gaseous VO2Cl, name: chlorodioxovanadium by ωB97X-D3(BJ) → vibrational zero-point energy 0.212 eV
gaseous WOI, name: iodooxotungsten by ωB97X-D3(BJ) → vibrational zero-point energy 0.086 eV